Zr2Si (dizirconium silicide) [Pnma] by r²SCAN → Bader volume averaged over Zr sites 17.2 Å³, Bader volume averaged over Si sites 25.2 Å³
ThPtAl4Ge2 [R-3m] by r²SCAN → size of the Ge NMR quadrupolar coupling C_Q 15.0 MHz, highest zero-field quadrupole resonance frequency of the Ge nuclei 2.51 MHz
yttrium cobalt fluoride Y2CoF8 [C2/m] by r2SCAN+U shifted to the HSE06 gap → static refractive index n(0) 1.52, high-frequency dielectric constant 2.32, refractive index n (λ = 589 nm) 1.53, long-wavelength refractive-index anisotropy 0.047, optical birefringence at 589 nm 0.049, V_d 86
copper magnesium chloride CuMg2Cl6 [C2/m] by r2SCAN+rVV10 → volume 21.5 A^3/atom